First-principles data

| Compound | Space group | Functional | Result |
|---|---|---|---|
| Y₂CoNi | P2₁/m | r2SCAN | Co-site Vzz 1.89 ×10²¹ V/m²; cobalt electric field gradient (EFG) asymmetry parameter 0.33; magnitude of e²qQ/h at the Co site 19.2 MHz; highest zero-field quadrupole resonance frequency of the Co nuclei 4.07 MHz; Ni-site Vzz 1.39 ×10²¹ V/m²; nickel electric field gradient (EFG) asymmetry parameter 0.84 |
| BaLaSe₂ | P6₃/mmc | r2SCAN+rVV10 | average Bader charge of Ba 1.27 e; average Bader charge of La 1.66 e; average Bader charge of Se -1.47 e |
| Pd2CuZn9 | P-1 | r2SCAN | magnitude of e²qQ/h at the Cu site 20.0 MHz; highest zero-field quadrupole resonance frequency of the Cu nuclei 10.1 MHz |
| Si-wadeite (K₂Si₄O₉) | - | r2SCAN | K 3p electron count per atom (filled states) 6.0; centre of gravity of the occupied K 3p states with respect to the top of the valence band -11.66 eV; Si 3p electron count per atom (filled states) 0.9; centre of gravity of the occupied Si 3p states with respect to the top of the valence band -5.14 eV; O 2p electron count per atom (filled states) 5.2; centre of gravity of the occupied O 2p states with respect to the top of the valence band -3.05 eV |
| Gd3VO7 | C2221 | r2SCAN | V-site Vzz 4.44 ×10²¹ V/m²; vanadium electric field gradient (EFG) asymmetry parameter 0.30; magnitude of e²qQ/h at the V site 5.58 MHz; highest zero-field quadrupole resonance frequency of the V nuclei 1.18 MHz |
| Na2BiInI6 | R3 | r2SCAN+rVV10 | closest Bi–I contact distance 3.09 angstrom; closest Na–I contact distance 3.16 angstrom; closest In–I contact distance 3.33 angstrom |
| YPt₃B | P2₁/m | r2SCAN | closest Pt–B contact distance 2.07 angstrom; closest Y–B contact distance 2.86 angstrom |
| LaNi₂Si₂ | I4/mmm | r2SCAN | C11 233 GPa; C12 69.9 GPa; C13 90.1 GPa; C33 161 GPa; C44 75.9 GPa; C66 52.7 GPa |